DFT results

formula & case & functional & largest displacement in the slab (as the SiF comes clear) [Å] \\
\hline
F-passivated 2×1 Si(100) surface with each dimer atom capped by a single F & recoil ejection of SiF from the surface, single 8.553 eV recoil event, entire SiF fragment knocked perpendicularly away from the surface, initially held by 3 Si–Si bonds with its Si atom 1.51 Å lower than the highest atom, lateral cell area 1.18 nm², 0 K & r²SCAN molecular dynamics & 1.26 \\